Computed values

Ti2SiGe3 [Amm2], on the lattice of Mo2SiGe3 by hybrid DFT (HSE06) => DOS within ~0.2 eV of EF 0.564 states/eV per atom
BaSrPt [I4mm], lattice parameters set to BaSrCu values by DFT (r2SCAN) => DOS within ~0.2 eV of EF 0.597 states/eV per atom, Drude plasma energy ħω_p along the c axis 2.438 eV
Zr₄InSiN₂ [P-6m2] by WC => DOS within ~0.2 eV of EF 0.408 states/eV per atom
SrInAlGe₂ [P3m1] by MS0 => DOS within ~0.2 eV of EF 0.093 states/eV per atom
Fe₃PbGe₂ [P-6m2], lattice parameters set to Fe₃Sn₂Pb values by DFT (LDA) => DOS within ~0.2 eV of EF 0.722 states/eV per atom, degree of spin polarisation around EF -25.89 %, max. atomic spin moment ms 2.429 μ_B
V₆CN₂ [P312], lattice parameters set to Ta₆CN₂ values by r2SCAN+SOC => DOS within ~0.2 eV of EF 0.751 states/eV per atom
YAuAgIn [F-43m] by revTPSS => DOS within ~0.2 eV of EF 0.355 states/eV per atom, ⟨vF⟩ 7.480 10⁵ m/s
NbRu₂In [Fm-3m] by DFT (LDA) => DOS within ~0.2 eV of EF 0.106 states/eV per atom
Ti₅Ru [Cmmm], uniaxially strained by +3% along [100], zero transverse strain by r2SCAN+SOC => DOS within ~0.2 eV of EF 1.144 states/eV per atom, energy difference ΔE with respect to the unstrained lattice 10.01 meV per atom, σ (uniaxial, tension positive) 6.507 GPa
Y₂CoNiB₂N₂ [P-4m2] by HISS => DOS within ~0.2 eV of EF 0.301 states/eV per atom
CaZrBi₂ [R-3m], uniaxially strained by +2.4% along [1-100], zero transverse strain by DFT (r2SCAN) => DOS within ~0.2 eV of EF 0.217 states/eV per atom, ⟨vF⟩ 5.352 10⁵ m/s, energy difference ΔE with respect to the unstrained lattice 4.622 meV per atom, σ (uniaxial, tension positive) 2.017 GPa
CuVN₂ [R-3m] by DFT (PBEsol) => DOS within ~0.2 eV of EF 0.446 states/eV per atom, ⟨vF⟩ 2.325 10⁵ m/s, orientationally averaged unscreened plasma frequency 2.640 eV, bare in-plane plasma frequency ωp,ab 2.519 eV, Drude plasma energy ħω_p along the c axis 2.868 eV, orientationally averaged ρλ figure of merit 18.91 10⁻¹⁶ Ω m²
VCo₃Se₄ [P-43m] by rMGGAC => DOS within ~0.2 eV of EF 0.710 states/eV per atom
SrCoZn₆ [P4/mmm] by DFT (PBEsol) => DOS within ~0.2 eV of EF 0.692 states/eV per atom, degree of spin polarisation around EF -22.87 %, polycrystalline shear modulus in the Voigt-Reuss-Hill approximation 14.21 GPa, Young's modulus (Voigt–Reuss–Hill average) 39.88 GPa, C11 108.7 GPa, C12 35.14 GPa
Hf2Ta2CN3 [P4mm] by BLYP => DOS within ~0.2 eV of EF 0.348 states/eV per atom
MnSnS4 [P2/m], +4.5% shear strain between [010] and [001] by optB88-vdW => DOS within ~0.2 eV of EF 0.147 states/eV per atom, degree of spin polarisation around EF -9.55 %, max. atomic spin moment ms 2.875 μ_B
La₂Ge₂Se [R-3m], at 8 GPa by DFT (r2SCAN) => DOS within ~0.2 eV of EF 0.316 states/eV per atom
Cu3Al [I4/mmm] by DFT (PBEsol) => DOS within ~0.2 eV of EF 0.310 states/eV per atom, ⟨vF⟩ 9.384 10⁵ m/s, orientationally averaged unscreened plasma frequency 8.516 eV, bare in-plane plasma frequency ωp,ab 8.680 eV, Drude plasma energy ħω_p along the c axis 8.179 eV, orientationally averaged ρλ figure of merit 7.176 10⁻¹⁶ Ω m²
RhPtNiAl₃ [P3m1], -1.5% (0001) biaxial strain by BEEF-vdW => DOS within ~0.2 eV of EF 0.519 states/eV per atom, energy difference ΔE with respect to the unstrained lattice 6.783 meV per atom, avg. in-plane stress (+ = tension) -5.261 GPa
Ca₂GaAl [R3m] by optB86b-vdW+U => DOS within ~0.2 eV of EF 0.618 states/eV per atom, ⟨vF⟩ 3.839 10⁵ m/s
CaMgSi2Al [I-4m2], on the lattice of CaMgGa2Al by DFT (PBEsol) => DOS within ~0.2 eV of EF 0.362 states/eV per atom, orientationally averaged unscreened plasma frequency 4.978 eV, bare in-plane plasma frequency ωp,ab 3.780 eV, Drude plasma energy ħω_p along the c axis 6.765 eV, orientationally averaged ρλ figure of merit 15.24 10⁻¹⁶ Ω m², ρλ perpendicular to the c-axis 24.70 10⁻¹⁶ Ω m²
Sc₂ZnGa [P4/mmm] by r2SCAN+rVV10 => DOS within ~0.2 eV of EF 0.603 states/eV per atom, ⟨vF⟩ 3.881 10⁵ m/s
La₄PtIn₃ [Pmm2] by HSE12s => DOS within ~0.2 eV of EF 0.711 states/eV per atom
Fe₇Ga [I4/mmm], +3% (110) biaxial strain, out-of-plane dimension fixed by r2SCAN+rVV10 => DOS within ~0.2 eV of EF 0.589 states/eV per atom, degree of spin polarisation around EF -44.08 %, max. atomic spin moment ms 2.794 μ_B, energy difference ΔE with respect to the unstrained lattice 21.62 meV per atom, avg. in-plane stress (+ = tension) 9.059 GPa